Calculated properties

When W2Mo (Fmmm) is calculated with GGA-PBEsol, the volume is 16 Å³ per atom.
We ran MACE-MPA-0 (machine-learned potential) on LiNbN2 (R-3m) and found that its volume is 11 Å³ per atom.
When luzonite AlGa3As4 is calculated with PET-MAD-S 1.6 (machine-learned potential), the volume is 23 Å³ per atom.
When In2TeS (P3m1) is calculated with PET-OMat-S+D3(BJ) (machine-learned potential), the volume is 30 Å³ per atom.